First-principles data

clean Al(111), ordered monolayer of C6H6O (R-OH → RO* + ½ H2, R = phenyl), areal density 4.84 nm⁻², 2-molecule supercell
functional: rev-vdW-DF2
mean number of bonds to the surface: 1.5 per molecule
mean bond length from the molecule's O to the surface's Al: 1.87 Å

bare θ-TaN(0001), ending in Ta, ordered monolayer of the phosphonic acid C6H7O3P (R-PO(OH)2 → RPO3H* + ½ H2, R = phenyl), areal density 3.36 nm⁻², 1-molecule supercell
functional: rev-vdW-DF2
remark: a packing that reacted further is lower, so the layer may not last
mean number of bonds to the surface: 3 per molecule
mean bond length from the molecule's O to the surface's Ta: 2.23 Å

clean NiAl(110) surface, ordered monolayer of the phosphonic acid C6H2F5O3P (R-PO(OH)2 → RPO3H* + ½ H2, R = pentafluorophenyl), areal density 4.33 nm⁻², 2-molecule supercell
functional: rev-vdW-DF2
mean number of bonds to the surface: 2 per molecule
mean bond length from the molecule's O to the surface's Al: 1.93 Å

4H-SiC(0001) surface with 1 ML OH (one per outermost Si atom), ordered monolayer of the aminosilane C10H12F5NSi (O-H* + R-SiMe2(NMe2) → O-SiMe2R* + HNMe2, R = pentafluorophenyl), areal density 2.44 nm⁻², 1-molecule supercell
functional: rev-vdW-DF2
remark: on the hexagonally stacked one of this polytype's two terraces
mean number of bonds to the surface: 1 per molecule
bond length from the molecule's Si to the surface's O: 1.68 Å

bare (001) surface of the monoclinic polymorph of HfO2, ordered monolayer of the sulfonic acid C6H6O3S (R-SO3H → RSO3* + H*, R = phenyl, H* on a surface anion), areal density 3.79 nm⁻², 2-molecule supercell
functional: rev-vdW-DF2
mean number of bonds to the surface: 3 per molecule
mean bond length from the molecule's O to the surface's Hf: 2.37 Å

clean Cu(100), ordered monolayer of the alkyne C8H6 (R-C≡CH → RCC* + ½ H2, R = phenyl), areal density 4.51 nm⁻², 2-molecule supercell
functional: rev-vdW-DF2
mean number of bonds to the surface: 5.5 per molecule
mean bond length from the molecule's C to the surface's Cu: 2.11 Å

bare (101)-oriented anatase TiO2 substrate, ordered monolayer of the phosphonic acid C7H9O3P (R-PO(OH)2 → RPO3H* + H*, R = benzyl, H* on a surface anion), areal density 5.17 nm⁻², 2-molecule supercell
functional: rev-vdW-DF2
remark: protons moved, so the layer isn't quite the equation's product
mean number of bonds to the surface: 1 per molecule
mean bond length from the molecule's O to the surface's Ti: 2.04 Å

clean RuO2(110) surface, ordered monolayer of the sulfonic acid C6H6O3S (R-SO3H → RSO3* + H*, R = phenyl, H* on a surface anion), areal density 5.1 nm⁻², 2-molecule supercell
functional: rev-vdW-DF2
remark: r2SCAN+rVV10's magnetism here may be an artefact; not every molecule is bonded to the surface; without spin, though the layer may be magnetic
mean number of bonds to the surface: 1 per molecule
mean bond length from the molecule's O to the surface's Ru: 2.09 Å